Relaxed structures from a DFT study of a Si vacancy near the interface of pseudomorphic Ge on Si(001)

They can include metastable forms and reference structures, such as a clean host or a free molecule. Learned potentials proposed many of the starting structures, and made any amorphous part.

A periodic cell (Ge120Si119, charge -1, net moment 1 μB), relaxed in r2SCAN:
239
Lattice="12.174 0 0 0 12.174 0 0 0 33.8162" pbc="T T T"
Ge 7.904 0.599 0.7
Ge 11.555 1.817 0.7
Ge 3.035 3.034 0.705
Ge 6.688 4.25 0.699
Ge 10.338 5.468 0.697
Ge 1.815 6.686 0.7
Ge 5.468 7.902 0.7
Ge 9.116 9.116 0.694
Ge 0.595 10.338 0.701
Ge 4.251 11.555 0.704
Ge 3.647 1.21 2.172
Ge 7.299 2.427 2.169
Ge 10.95 3.646 2.168
Ge 2.429 4.864 2.171
Ge 6.083 6.079 2.168
Ge 9.733 7.297 2.166
Ge 1.211 8.515 2.169
Ge 4.864 9.73 2.17
Ge 8.514 10.946 2.165
Ge 12.167 12.167 2.169
Ge 1.819 0.606 3.631
Ge 5.474 1.824 3.632
Ge 9.125 3.041 3.631
Ge 0.602 4.258 3.631
Ge 4.256 5.476 3.631
Ge 7.908 6.694 3.631
Ge 11.558 7.91 3.63
Ge 3.037 9.128 3.631
Ge 6.69 10.345 3.631
Ge 10.34 11.561 3.629
Ge 6.087 0 5.097
Ge 9.736 1.216 5.095
Ge 1.215 2.435 5.096
Ge 4.869 3.653 5.096
Ge 8.52 4.87 5.095
Ge 12.171 6.087 5.095
Ge 3.651 7.305 5.095
Ge 7.305 8.523 5.097
Ge 10.954 9.739 5.095
Ge 2.433 10.957 5.096
Ge 7.912 0.614 6.561
Ge 11.562 1.831 6.559
Ge 3.042 3.047 6.559
Ge 6.695 4.265 6.56
Ge 10.346 5.483 6.559
Ge 1.824 6.7 6.557
Ge 5.478 7.918 6.559
Ge 9.13 9.138 6.562
Ge 0.607 10.353 6.559
Ge 4.26 11.57 6.56
Ge 0.003 0.008 8.025
Ge 3.656 1.225 8.025
Ge 7.308 2.443 8.027
Ge 10.957 3.659 8.025
Ge 2.436 4.877 8.022
Ge 6.091 6.094 8.024
Ge 9.741 7.312 8.024
Ge 1.22 8.529 8.022
Ge 4.875 9.746 8.024
Ge 8.527 10.967 8.03
Ge 1.829 0.622 9.488
Ge 5.482 1.837 9.491
Ge 9.133 3.056 9.493
Ge 0.61 4.274 9.487
Ge 4.263 5.488 9.484
Ge 7.917 6.707 9.49
Ge 11.567 7.927 9.487
Ge 3.046 9.142 9.484
Ge 6.7 10.358 9.49
Ge 10.354 11.584 9.495
Ge 3.659 7.317 10.947
Ge 2.443 10.971 10.949
Ge 6.098 0.013 10.955
Ge 9.752 1.241 10.965
Ge 1.224 2.452 10.953
Ge 4.873 3.667 10.953
Ge 8.528 4.886 10.959
Ge 0.006 6.104 10.952
Ge 7.312 8.534 10.957
Ge 10.964 9.755 10.954
Ge 7.925 0.624 12.422
Ge 11.581 1.86 12.432
Ge 3.048 3.063 12.418
Ge 6.697 4.281 12.417
Ge 10.356 5.5 12.421
Ge 1.835 6.715 12.412
Ge 5.481 7.928 12.414
Ge 9.14 9.149 12.42
Ge 0.617 10.368 12.413
Ge 4.268 11.582 12.413
Ge 0.015 0.021 13.88
Ge 3.66 1.236 13.877
Ge 7.313 2.456 13.877
Ge 10.984 3.697 13.902
Ge 2.443 4.895 13.883
Ge 6.086 6.107 13.885
Ge 9.753 7.327 13.888
Ge 1.234 8.543 13.875
Ge 4.877 9.757 13.877
Ge 8.538 10.974 13.891
Ge 1.838 0.631 15.344
Ge 5.485 1.848 15.336
Ge 9.144 3.067 15.331
Ge 7.915 6.723 15.336
Ge 11.591 7.937 15.343
Ge 3.053 9.16 15.343
Ge 6.7 10.371 15.339
Ge 10.373 11.581 15.349
Ge 0.637 4.32 15.38
Ge 4.26 5.501 15.355
Ge 6.08 0.021 16.805
Ge 9.755 1.243 16.796
Ge 1.228 2.461 16.808
Ge 4.863 3.663 16.813
Ge 8.537 4.896 16.792
Ge 3.66 7.34 16.82
Ge 7.312 8.549 16.808
Ge 11.009 9.759 16.818
Ge 2.45 10.983 16.818
Ge 0.055 6.169 16.868
Si 7.923 0.626 18.184
Si 11.578 1.844 18.209
Si 3.042 3.043 18.234
Si 6.706 4.277 18.191
Si 10.365 5.511 18.199
Si 5.483 7.945 18.222
Si 9.163 9.145 18.184
Si 4.264 11.595 18.234
Si 1.879 6.828 18.32
Si 0.646 10.39 18.259
Si 7.294 2.442 19.543
Si 10.957 3.675 19.542
Si 6.106 6.104 19.55
Si 8.568 10.975 19.52
Si 0.044 0.051 19.595
Si 3.574 1.195 19.627
Si 2.442 4.904 19.56
Si 9.783 7.338 19.556
Si 4.884 9.771 19.599
Si 1.353 8.709 19.763
Si 5.46 1.812 20.89
Si 9.126 3.047 20.893
Si 0.604 4.281 20.903
Si 4.274 5.499 20.909
Si 7.943 6.709 20.901
Si 11.607 7.972 20.932
Si 6.763 10.353 20.867
Si 10.368 11.578 20.893
Si 1.822 0.46 21.082
Si 3.22 9.43 21.258
Si 9.711 1.211 22.247
Si 1.185 2.415 22.213
Si 6.04 12.122 22.221
Si 4.855 3.643 22.251
Si 8.523 4.869 22.254
Si 0.009 6.11 22.258
Si 3.683 7.338 22.275
Si 7.318 8.524 22.256
Si 10.983 9.784 22.289
Si 4.07 11.241 23.23
Si 0.731 10.459 23.462
Si 7.871 0.573 23.59
Si 11.542 1.823 23.603
Si 3.011 2.994 23.578
Si 6.693 4.23 23.6
Si 10.351 5.48 23.606
Si 1.841 6.705 23.611
Si 5.519 7.853 23.634
Si 9.142 9.132 23.608
Si 3.57 1.008 24.743
Si 7.274 2.39 24.947
Si 2.426 4.839 24.945
Si 1.208 8.591 24.884
Si 4.837 9.71 24.89
Si 12.145 12.136 24.921
Si 10.933 3.642 24.959
Si 6.105 6.035 24.98
Si 9.739 7.303 24.964
Si 8.499 10.941 24.96
Si 5.391 1.712 26.194
Si 1.807 0.567 26.258
Si 9.102 3.019 26.311
Si 0.596 4.244 26.309
Si 4.248 5.442 26.309
Si 7.92 6.673 26.327
Si 11.584 7.922 26.285
Si 3.03 9.107 26.28
Si 6.654 10.331 26.281
Si 10.33 11.553 26.305
Si 1.216 2.399 27.64
Si 4.832 3.567 27.607
Si 2.421 10.933 27.646
Si 6.054 12.149 27.644
Si 9.722 1.197 27.669
Si 8.511 4.841 27.679
Si 12.166 6.083 27.656
Si 3.635 7.283 27.655
Si 7.277 8.508 27.655
Si 10.944 9.726 27.661
Si 7.884 0.591 29.014
Si 11.561 1.803 29.015
Si 3.027 3.012 29.016
Si 6.659 4.208 28.992
Si 10.344 5.461 29.025
Si 1.815 6.678 29.025
Si 5.457 7.891 29.021
Si 9.111 9.116 29.015
Si 0.599 10.331 29.02
Si 4.238 11.543 29.019
Si 3.638 1.195 30.387
Si 7.286 2.412 30.384
Si 10.956 3.632 30.382
Si 2.425 4.847 30.38
Si 6.063 6.049 30.364
Si 9.722 7.288 30.381
Si 1.205 8.506 30.386
Si 4.853 9.72 30.385
Si 8.502 10.941 30.38
Si 12.164 12.156 30.386
Si 9.121 3.027 31.741
Si 4.247 5.459 31.748
Si 7.892 6.668 31.734
Si 11.55 7.9 31.747
Si 6.68 10.331 31.748
Si 10.332 11.552 31.745
Si 1.814 0.593 31.755
Si 5.463 1.809 31.753
Si 0.602 4.244 31.751
Si 3.029 9.116 31.753
Si 9.729 1.205 33.106
Si 1.21 2.422 33.113
Si 4.859 3.638 33.111
Si 8.513 4.853 33.103
Si 12.164 6.074 33.106
Si 3.642 7.289 33.108
Si 7.29 8.499 33.099
Si 10.944 9.727 33.106
Si 2.424 10.943 33.113
Si 6.076 12.158 33.111

A periodic cell (Ge120Si119, charge -1, net moment 1 μB), relaxed in r2SCAN:
239
Lattice="12.174 0 0 0 12.174 0 0 0 33.8162" pbc="T T T"
Ge 7.901 0.613 0.705
Ge 11.553 1.831 0.699
Ge 3.031 3.05 0.699
Ge 6.682 4.266 0.7
Ge 10.332 5.482 0.697
Ge 1.806 6.703 0.695
Ge 5.462 7.918 0.703
Ge 9.115 9.133 0.702
Ge 0.593 10.352 0.701
Ge 4.247 11.57 0.705
Ge 12.165 0.006 2.169
Ge 3.643 1.224 2.17
Ge 7.295 2.441 2.17
Ge 10.947 3.657 2.167
Ge 2.423 4.877 2.165
Ge 6.077 6.091 2.169
Ge 9.73 7.307 2.168
Ge 1.207 8.526 2.169
Ge 4.86 9.744 2.172
Ge 8.512 10.959 2.171
Ge 1.82 0.61 3.631
Ge 5.472 1.828 3.632
Ge 9.124 3.045 3.631
Ge 0.602 4.262 3.629
Ge 4.252 5.48 3.629
Ge 7.906 6.696 3.631
Ge 11.559 7.912 3.631
Ge 3.036 9.131 3.631
Ge 6.689 10.348 3.633
Ge 10.342 11.566 3.631
Ge 6.085 0.002 5.097
Ge 9.737 1.218 5.095
Ge 1.216 2.437 5.095
Ge 4.867 3.655 5.095
Ge 8.52 4.87 5.096
Ge -0.001 6.087 5.097
Ge 3.65 7.305 5.097
Ge 7.303 8.521 5.097
Ge 10.955 9.739 5.095
Ge 2.433 10.957 5.096
Ge 7.914 0.606 6.56
Ge 11.566 1.824 6.558
Ge 3.045 3.041 6.559
Ge 6.696 4.259 6.56
Ge 10.349 5.475 6.56
Ge 1.829 6.69 6.561
Ge 5.479 7.909 6.561
Ge 9.131 9.126 6.56
Ge 0.609 10.343 6.559
Ge 4.262 11.561 6.56
Ge 3.659 1.215 8.024
Ge 7.311 2.433 8.026
Ge 10.963 3.649 8.025
Ge 2.444 4.865 8.029
Ge 6.093 6.084 8.028
Ge 9.745 7.3 8.026
Ge 1.222 8.517 8.024
Ge 4.875 9.735 8.025
Ge 8.526 10.953 8.024
Ge 0.006 12.171 8.022
Ge 1.835 0.601 9.485
Ge 5.488 1.819 9.489
Ge 9.14 3.039 9.49
Ge 0.618 4.254 9.489
Ge 4.274 5.466 9.496
Ge 7.922 6.689 9.492
Ge 11.573 7.904 9.489
Ge 3.051 9.12 9.488
Ge 6.704 10.339 9.489
Ge 10.356 11.56 9.484
Ge 10.969 9.734 10.948
Ge 2.448 10.949 10.95
Ge 9.753 1.21 10.951
Ge 1.233 2.428 10.951
Ge 4.893 3.641 10.964
Ge 8.537 4.864 10.96
Ge 0.012 6.079 10.957
Ge 3.662 7.294 10.956
Ge 7.315 8.515 10.957
Ge 6.101 12.167 10.954
Ge 7.932 0.597 12.418
Ge 11.583 1.814 12.413
Ge 3.061 3.031 12.417
Ge 6.725 4.241 12.433
Ge 10.364 5.472 12.426
Ge 1.839 6.682 12.422
Ge 5.49 7.898 12.419
Ge 9.147 9.126 12.415
Ge 0.623 10.337 12.411
Ge 4.276 11.553 12.413
Ge 3.673 1.204 13.88
Ge 7.347 2.411 13.905
Ge 10.979 3.636 13.881
Ge 2.451 4.852 13.887
Ge 6.102 6.071 13.885
Ge 9.76 7.308 13.884
Ge 1.235 8.515 13.88
Ge 4.885 9.728 13.88
Ge 8.545 10.95 13.886
Ge 0.024 12.163 13.878
Ge 1.851 0.587 15.343
Ge 5.502 1.807 15.342
Ge 0.627 4.235 15.349
Ge 4.276 5.46 15.349
Ge 7.929 6.695 15.335
Ge 3.06 9.123 15.342
Ge 6.714 10.336 15.338
Ge 10.38 11.552 15.346
Ge 9.189 3.005 15.374
Ge 11.589 7.912 15.35
Ge 1.243 2.404 16.82
Ge 4.885 3.625 16.813
Ge 8.55 4.862 16.784
Ge 0.022 6.074 16.799
Ge 3.666 7.294 16.806
Ge 7.306 8.514 16.812
Ge 10.995 9.742 16.828
Ge 2.461 10.945 16.823
Ge 6.109 12.157 16.811
Ge 9.834 1.179 16.866
Si 7.951 0.597 18.2
Si 3.061 3.003 18.228
Si 6.721 4.27 18.181
Si 10.372 5.452 18.196
Si 1.841 6.683 18.208
Si 5.466 7.935 18.227
Si 9.148 9.12 18.198
Si 4.287 11.553 18.233
Si 11.688 1.737 18.322
Si 0.655 10.33 18.257
Si 7.359 2.455 19.522
Si 2.452 4.849 19.545
Si 6.09 6.088 19.541
Si 9.751 7.283 19.544
Si 3.683 1.19 19.614
Si 11.002 3.624 19.555
Si 1.264 8.496 19.591
Si 4.799 9.729 19.625
Si 8.554 10.949 19.559
Si 0.216 12.091 19.77
Si 5.541 1.867 20.869
Si 9.164 3.041 20.903
Si 0.643 4.227 20.913
Si 4.262 5.486 20.898
Si 7.912 6.7 20.898
Si 11.57 7.894 20.899
Si 6.688 10.361 20.894
Si 10.399 11.534 20.928
Si 2.936 9.255 21.06
Si 2.158 0.43 21.281
Si 6.049 0.029 22.225
Si 4.87 3.663 22.25
Si 8.524 4.871 22.25
Si 3.613 7.327 22.215
Si 7.284 8.53 22.249
Si 9.748 1.203 22.254
Si 1.267 2.397 22.281
Si 0.006 6.063 22.258
Si 10.979 9.708 22.289
Si 3.955 11.739 23.247
Si 0.751 10.338 23.44
Si 7.886 0.619 23.593
Si 11.579 1.809 23.613
Si 3.038 3.111 23.637
Si 6.684 4.29 23.604
Si 10.344 5.475 23.611
Si 1.816 6.715 23.611
Si 5.421 7.953 23.574
Si 9.114 9.127 23.601
Si 4.684 9.872 24.744
Si 3.617 1.232 24.904
Si 6.054 6.13 24.948
Si 1.168 8.561 24.916
Si 8.488 10.963 24.943
Si 0.022 12.1 24.881
Si 7.287 2.451 24.953
Si 10.949 3.642 24.96
Si 2.417 4.916 24.982
Si 9.716 7.305 24.963
Si 6.568 10.395 26.191
Si 1.797 0.613 26.277
Si 5.446 1.829 26.284
Si 9.114 3.051 26.315
Si 0.59 4.271 26.323
Si 4.246 5.509 26.324
Si 7.88 6.712 26.31
Si 11.545 7.924 26.303
Si 3.003 9.166 26.255
Si 10.345 11.567 26.275
Si 6.052 0.007 27.643
Si 3.631 7.352 27.648
Si 7.227 8.572 27.604
Si 2.409 10.972 27.649
Si 9.727 1.212 27.655
Si 1.197 2.431 27.66
Si 4.844 3.658 27.656
Si 8.495 4.882 27.669
Si 12.148 6.102 27.671
Si 10.928 9.751 27.657
Si 7.889 0.609 29.007
Si 11.543 1.833 29.025
Si 3.02 3.05 29.022
Si 6.67 4.263 29.024
Si 10.321 5.491 29.03
Si 1.808 6.72 29.015
Si 5.451 7.938 29.018
Si 9.074 9.158 28.986
Si 0.585 10.361 29.018
Si 4.233 11.576 29.018
Si 12.155 0.009 30.388
Si 3.634 1.226 30.387
Si 7.285 2.435 30.38
Si 10.934 3.661 30.387
Si 2.417 4.886 30.377
Si 6.063 6.101 30.376
Si 9.696 7.329 30.366
Si 1.194 8.538 30.385
Si 4.848 9.756 30.389
Si 8.496 10.967 30.382
Si 9.11 3.046 31.749
Si 0.591 4.273 31.744
Si 4.242 5.489 31.746
Si 7.888 6.705 31.745
Si 11.532 7.928 31.736
Si 10.327 11.571 31.748
Si 1.808 0.617 31.752
Si 5.462 1.831 31.751
Si 3.022 9.141 31.752
Si 6.675 10.358 31.753
Si 6.072 0.008 33.114
Si 9.723 1.222 33.11
Si 1.203 2.446 33.107
Si 4.856 3.662 33.106
Si 8.503 4.877 33.104
Si 12.15 6.1 33.099
Si 3.635 7.314 33.109
Si 7.285 8.529 33.11
Si 10.938 9.747 33.109
Si 2.419 10.966 33.113

A periodic cell (Ge120Si119, charge -1, net moment 1 μB), relaxed in r2SCAN:
239
Lattice="12.174 0 0 0 12.174 0 0 0 33.8162" pbc="T T T"
Ge 7.91 0.627 0.698
Ge 11.561 1.844 0.698
Ge 3.037 3.061 0.7
Ge 6.689 4.277 0.698
Ge 10.339 5.494 0.697
Ge 1.815 6.713 0.699
Ge 5.471 7.928 0.702
Ge 9.124 9.146 0.701
Ge 0.603 10.363 0.703
Ge 4.257 11.58 0.703
Ge 12.169 0.015 2.168
Ge 3.647 1.232 2.168
Ge 7.299 2.449 2.167
Ge 10.949 3.667 2.167
Ge 2.426 4.884 2.168
Ge 6.082 6.1 2.169
Ge 9.733 7.317 2.169
Ge 1.212 8.535 2.171
Ge 4.865 9.752 2.171
Ge 8.518 10.972 2.167
Ge 1.824 0.615 3.63
Ge 5.476 1.832 3.63
Ge 9.127 3.049 3.63
Ge 0.604 4.267 3.63
Ge 4.257 5.484 3.629
Ge 7.91 6.701 3.631
Ge 11.562 7.918 3.632
Ge 3.041 9.136 3.632
Ge 6.695 10.354 3.631
Ge 10.345 11.572 3.631
Ge 6.084 0.004 5.096
Ge 9.735 1.221 5.096
Ge 1.214 2.439 5.094
Ge 4.867 3.657 5.095
Ge 8.519 4.873 5.096
Ge 12.172 6.09 5.097
Ge 3.651 7.308 5.097
Ge 7.303 8.525 5.096
Ge 10.954 9.743 5.096
Ge 2.432 10.96 5.096
Ge 7.912 0.604 6.561
Ge 11.565 1.823 6.558
Ge 3.044 3.04 6.558
Ge 6.696 4.258 6.559
Ge 10.347 5.475 6.56
Ge 1.828 6.691 6.56
Ge 5.48 7.909 6.561
Ge 9.131 9.127 6.561
Ge 0.609 10.343 6.56
Ge 4.261 11.56 6.56
Ge 3.653 1.212 8.023
Ge 7.305 2.429 8.025
Ge 10.957 3.647 8.024
Ge 2.44 4.863 8.026
Ge 6.09 6.081 8.027
Ge 9.74 7.298 8.027
Ge 1.218 8.514 8.025
Ge 4.87 9.732 8.026
Ge 8.519 10.948 8.027
Ge 0 12.169 8.022
Ge 1.829 0.595 9.485
Ge 5.481 1.812 9.488
Ge 9.134 3.032 9.489
Ge 0.613 4.248 9.485
Ge 4.269 5.461 9.493
Ge 7.918 6.683 9.493
Ge 11.569 7.899 9.49
Ge 3.047 9.113 9.49
Ge 6.696 10.33 9.494
Ge 10.35 11.554 9.486
Ge 1.223 2.421 10.948
Ge 9.743 1.204 10.953
Ge 4.881 3.633 10.961
Ge 8.529 4.854 10.959
Ge 0.007 6.069 10.955
Ge 3.655 7.284 10.957
Ge 7.302 8.501 10.963
Ge 10.959 9.726 10.95
Ge 2.438 10.941 10.95
Ge 6.089 12.159 10.954
Ge 7.918 0.59 12.416
Ge 11.575 1.804 12.412
Ge 3.049 3.02 12.415
Ge 6.712 4.232 12.429
Ge 10.361 5.453 12.421
Ge 1.832 6.668 12.424
Ge 5.478 7.877 12.43
Ge 9.135 9.114 12.415
Ge 0.613 10.327 12.413
Ge 4.264 11.541 12.415
Ge 3.655 1.192 13.879
Ge 7.329 2.406 13.9
Ge 10.971 3.622 13.886
Ge 2.439 4.836 13.891
Ge 6.082 6.043 13.9
Ge 9.749 7.286 13.873
Ge 1.223 8.5 13.878
Ge 4.871 9.713 13.881
Ge 8.527 10.94 13.881
Ge 0.011 12.152 13.878
Ge 1.836 0.574 15.347
Ge 5.481 1.803 15.336
Ge 7.926 6.666 15.329
Ge 11.574 7.889 15.341
Ge 3.046 9.106 15.344
Ge 6.697 10.328 15.337
Ge 10.36 11.541 15.337
Ge 9.171 2.993 15.367
Ge 0.624 4.208 15.359
Ge 4.256 5.416 15.374
Ge 1.233 2.38 16.844
Ge 8.536 4.84 16.792
Ge 0.007 6.053 16.795
Ge 3.652 7.272 16.805
Ge 7.313 8.495 16.789
Ge 10.975 9.722 16.805
Ge 2.443 10.928 16.823
Ge 6.082 12.156 16.801
Ge 9.805 1.168 16.855
Ge 4.844 3.573 16.86
Si 7.919 0.592 18.186
Si 6.703 4.24 18.189
Si 10.364 5.434 18.203
Si 1.832 6.644 18.208
Si 5.484 7.893 18.194
Si 9.138 9.108 18.189
Si 0.614 10.33 18.234
Si 4.262 11.561 18.23
Si 11.651 1.715 18.312
Si 3.035 2.902 18.313
Si 7.317 2.425 19.537
Si 6.091 6.069 19.54
Si 9.75 7.276 19.541
Si 4.871 9.725 19.548
Si 8.518 10.942 19.533
Si 10.986 3.6 19.56
Si 2.44 4.809 19.561
Si 1.225 8.487 19.552
Si 3.577 1.05 19.761
Si 0.158 12.078 19.756
Si 5.494 1.823 20.889
Si 9.139 3.027 20.904
Si 0.645 4.145 20.933
Si 4.26 5.475 20.896
Si 7.913 6.692 20.896
Si 11.568 7.88 20.907
Si 3.032 9.157 20.882
Si 6.693 10.364 20.9
Si 10.343 11.534 20.889
Si 1.996 0.084 21.494
Si 0.017 6.03 22.249
Si 3.637 7.33 22.226
Si 7.29 8.528 22.242
Si 6.099 0.026 22.266
Si 9.757 1.204 22.255
Si 1.273 2.278 22.304
Si 4.868 3.651 22.254
Si 8.523 4.867 22.25
Si 10.939 9.726 22.261
Si 0.682 10.565 23.322
Si 4.069 11.696 23.326
Si 7.923 0.632 23.608
Si 11.558 1.851 23.632
Si 3.037 3.085 23.629
Si 6.686 4.288 23.605
Si 10.343 5.495 23.606
Si 1.814 6.75 23.589
Si 5.445 7.962 23.587
Si 9.106 9.143 23.603
Si 1.22 8.696 24.794
Si 4.761 9.876 24.798
Si 3.659 1.231 24.922
Si 6.073 6.133 24.948
Si 12.158 12.17 24.924
Si 7.299 2.46 24.963
Si 10.943 3.682 24.97
Si 2.425 4.929 24.957
Si 9.733 7.332 24.954
Si 8.507 10.977 24.958
Si 11.596 8.003 26.229
Si 3.019 9.198 26.235
Si 6.615 10.399 26.231
Si 1.815 0.635 26.275
Si 5.463 1.849 26.306
Si 9.117 3.074 26.325
Si 0.603 4.301 26.312
Si 4.254 5.519 26.313
Si 7.901 6.73 26.309
Si 10.339 11.587 26.308
Si 0.002 6.162 27.625
Si 3.632 7.371 27.628
Si 7.259 8.578 27.624
Si 2.421 10.992 27.646
Si 6.072 0.024 27.658
Si 9.731 1.24 27.67
Si 1.212 2.458 27.654
Si 4.859 3.682 27.664
Si 8.507 4.906 27.674
Si 10.949 9.766 27.657
Si 7.9 0.63 29.023
Si 11.561 1.855 29.022
Si 3.033 3.071 29.022
Si 6.682 4.29 29.032
Si 10.349 5.532 29.003
Si 1.82 6.742 29.006
Si 5.456 7.954 29.008
Si 9.101 9.165 28.997
Si 0.601 10.378 29.018
Si 4.245 11.592 29.019
Si 12.167 0.028 30.386
Si 3.643 1.243 30.386
Si 7.293 2.458 30.387
Si 10.953 3.694 30.37
Si 2.424 4.907 30.372
Si 6.068 6.124 30.378
Si 9.716 7.342 30.372
Si 1.208 8.554 30.384
Si 4.857 9.769 30.386
Si 8.514 10.98 30.384
Si 9.127 3.072 31.739
Si 0.602 4.291 31.743
Si 4.248 5.505 31.746
Si 7.899 6.722 31.744
Si 11.549 7.942 31.741
Si 6.687 10.369 31.749
Si 10.341 11.588 31.749
Si 1.819 0.632 31.752
Si 5.469 1.848 31.753
Si 3.034 9.154 31.753
Si 6.081 0.02 33.11
Si 9.735 1.243 33.103
Si 1.21 2.461 33.105
Si 4.86 3.676 33.106
Si 8.511 4.892 33.103
Si 12.161 6.113 33.103
Si 3.642 7.326 33.111
Si 7.295 8.543 33.11
Si 10.949 9.761 33.11
Si 2.428 10.979 33.113
